* 3C-SiC (space group F-43m), Ni on Si's site, 3C polytype, charge 0, spin 1, about Cs symmetry, nucleus: Si with 4 C at 1.88 to 1.90 Å, 3.1 Å from the atom with the most spin, mean of 2 alike: PBEsol on HSE06 geometries (remark: the isotropic part lacks core polarization) ²⁹Si a_iso -4.74 MHz, anisotropic part b of the silicon-29 hyperfine interaction (where A∥ = a + 2b) -0.65 MHz
* diamond cubic Si (space group Fd-3m), Au on Si's site next to interstitial Mn, charge -1, spin 5/2, about C3v symmetry, nucleus: Si with 4 Si at 2.36 to 2.44 Å and 1 Mn at 2.73 Å, 2.73 Å from the atom with the most spin, mean of 3 alike: r²SCAN on HSE06 geometries (remark: sensitive to the k-mesh; the isotropic part lacks core polarization) ²⁹Si a_iso -2.05 MHz, anisotropic part b of the silicon-29 hyperfine interaction (where A∥ = a + 2b) -1.26 MHz